## Th₄AlGe (thorium aluminum germanide) [I422], (111)-oriented surface
r²SCAN+rVV10 results
surface energy σ: 1.53 J m⁻²

## TlAgS (thallium silver sulfide) [Pnma], (201)-oriented surface
r²SCAN results
surface energy σ: 0.29 J m⁻²

## BaCa₂UN₄ (barium calcium uranium nitride) [Fmm2], (001)-oriented surface
r²SCAN results
surface energy σ: 0.93 J m⁻²

## GeAs4O12 [Pbcn], (011) surface
r²SCAN results
surface energy σ: 0.82 J m⁻²

## (0001)-oriented LiNbO3-type zinc metastannate surface
r²SCAN results
remark: may be polar
surface energy σ: 1.56 J m⁻²

## In₃Si₂₃ (indium silicide) [Pm-3n], (210)-oriented surface
r²SCAN results
surface energy σ: 0.90 J m⁻²

## (100)-oriented cubic germanium telluride surface
r²SCAN results
surface energy σ: 0.20 J m⁻²

## Li₂HgBi intermetallic [F-43m], (210)-oriented surface
r²SCAN+rVV10 results
remark: perhaps lowered by a distortion
surface energy σ: 0.10 J m⁻²

## Ti₃Mo₃B₄ (titanium molybdenum boride) [Amm2], (010)-oriented surface
r²SCAN results
surface energy σ: 3.35 J m⁻²

## (001)-oriented Rb₂Sb₃Te₆ surface [C2/m]
r²SCAN+rVV10 results
surface energy σ: 0.31 J m⁻²

## Y6C2O2N [C2/m], (001) surface
r²SCAN results
surface energy σ: 1.30 J m⁻²

## (103)-oriented Zn₂GeSe₄ surface [I-4]
r²SCAN results
remark: may be polar
surface energy σ: 0.52 J m⁻²

## Ba₈AuBi₅ intermetallic [I-4], (103)-oriented surface
r²SCAN+rVV10 results
surface energy σ: 0.62 J m⁻²

## Zr₃P (zirconium phosphide) [P4₂/n], (210)-oriented surface
r²SCAN results
surface energy σ: 1.93 J m⁻²

## Hf5Si4 [P41212], (001) surface
r²SCAN results
surface energy σ: 2.18 J m⁻²

## Sc3Zn2Al [Cmmm], (010) surface
PBEsol results
surface energy σ: 1.46 J m⁻²

## (10-10)-oriented WC-type molybdenum mononitride surface [P-6m2]
r²SCAN results
surface energy σ: 1.72 J m⁻²

## (110)-oriented wurtz-stannite Li₂CdSnS₄ surface
r²SCAN+rVV10 results
surface energy σ: 0.44 J m⁻²

## PdTe5 [P2/m], (110) surface
r²SCAN+rVV10 results
surface energy σ: 0.36 J m⁻²

## Sc₂InAl intermetallic [Fm-3m], (210)-oriented surface
r²SCAN results
surface energy σ: 1.33 J m⁻²

## BaNd₂ZnS₅ (barium neodymium zinc sulfide) [I4/mcm], (102)-oriented surface
r²SCAN results
surface energy σ: 0.62 J m⁻²

## Ta2Mo2O11 [R-3m], (0001) surface
r²SCAN+rVV10 results
surface energy σ: 0.26 J m⁻²

## (010)-oriented Al₃BN₄ surface [Cm]
r²SCAN results
surface energy σ: 1.91 J m⁻²

## Ni3SeO6 [R3], (0001) surface
r²SCAN+U results
remark: may be polar
surface energy σ: 1.02 J m⁻²